adsorption system BHOC(CF3)(CHC(CF3)(O)) on rhodium (100) | RPBE//rev-vdW-DF2 (remark: the same calculation in rev-vdW-DF2 missed its lab check; some starts fell apart, so it may be short-lived) | formation energy (against BH3(g), H2O(g), CH4(g), HF(g) and H2(g)) 9.60 eV
wurtzite BeO, substitutional Fe impurity at the Be site (FeBe) | HSE06 (remark: this method missed its lab check on levels) | zero phonon line (electron capture at charge +1) 6.17 eV | relaxation energy (electron capture at charge +1) 1.07 eV | mean phonon energy (electron capture at charge +1) 113 meV | lower bound on the Huang Rhys factor (electron capture at charge +1) 9.5 | classical barrier to nonradiative capture (electron capture at charge +1) 6.05 eV | emission peak if radiative (electron capture at charge +1) 5.09 eV